Calculated properties

- clean Si(001)-(2×1) surface with a nearby P atom in the nearest equivalent top site without a bond to the reaction site, reaction SiH4(g) → SiH3* + H* (dissociative adsorption) at the two atoms of one dimer (bare Si and bare Si), lateral cell area of 2.36 nm²: transition-state theory on HSE06-D3(BJ)//r²SCAN+rVV10 (remark: r2SCAN+rVV10 missed its lab check on barriers) base-10 logarithm of the per-site rate (s⁻¹, per free site) of barrier crossing from the gas at 1 Torr and 400 °C 4.0, base-10 logarithm of the per-site rate (s⁻¹, per free site) of barrier crossing from the gas at 1 Torr and 600 °C 3.8, base-10 logarithm of the per-site rate (s⁻¹, per free site) of barrier crossing from the gas at 1 Torr and 800 °C 3.7, base-10 logarithm of the per-site rate (s⁻¹, per free site) of barrier crossing from the gas at 1 Torr and 1000 °C 3.7, log10(k/s⁻¹) from the adsorbed state at 400 °C 10.3, log10(k/s⁻¹) from the adsorbed state at 600 °C 10.7